With rev-vdW-DF2, we obtain for an adlayer of Me-amd on Sc/Si-terminated ScSi(010) (axes c < a < b) (1.6 nm² cell, Me-amd: N,N'-dimethylacetamidinate) (remark: not checked against measurements; a forced packing, past saturation; the program warned about an electronic state; may be far too high, as forms that rebuild the surface were set aside) an average formation energy per adsorbate at a coverage of 5.0 nm⁻², relative to gas-phase CH4, NH3 and H2 of 3.60 eV.